First-principles data

| crystal | system | theory | remark | result |
|---|---|---|---|---|
| bare ruthenium(0001) | reaction [C5H14NSi]* + Ru(EtCp)(NC4H4) → EtCp* + [C5H14NSi]Ru(NC4H4)* (Ru(EtCp)(NC4H4) = (ethylcyclopentadienyl)(pyrrolyl)ruthenium) at a full inhibitor layer of (dimethylamino)trimethylsilane (bound by SiMe3(NMe2) → SiC5H14N* + ½ H2; 1.9 per nm²), 1.57 nm² cell, gas at 10 Pa | transition-state theory on r²SCAN+rVV10 | not checked against measurements; from a constrained structure, not a true saddle; with estimated vibrations | log10 of the forward prefactor in s⁻¹ at 250 °C, with the adsorbed state as the initial state 12.9 |
| clean (100)-oriented TiN surface | reaction LaCp3 → La(C5H5)2* + C5H5* (LaCp3 = tris(cyclopentadienyl)lanthanum) at a full inhibitor layer of butanethiol (bound by BuSH → C4H9S* + ½ H2; 5.6 per nm²), less one molecule per cell,, 1.78 nm² cell, gas at 10 Pa | transition-state theory on r²SCAN+rVV10 | not checked against measurements; from a constrained structure, not a true saddle; the reference layer relaxed to a lower form; with estimated vibrations | log10 of the forward prefactor in s⁻¹ at 250 °C, with the adsorbed state as the initial state 13.1; decadic logarithm of the rate coefficient in s⁻¹ for reaction out of the adsorbed state at 250 °C -41.7 |